DFT results

At the transition-state theory on r2SCAN+rVV10 with RPBE's prefactor level, a single Mo adatom at a B step (with a triangular microfacet) of fcc Co(111) (remark: this method missed its lab check on barriers; the adatom is metastable, as it's lower once it enters or rearranges the surface; functionals disagree on its spin) shows a rate constant k(25 °C) per path for hops along the step's lower edge of 9.2e+09 s⁻¹ and a rate constant k(100 °C) per path for hops along the step's lower edge of 2.4e+10 s⁻¹.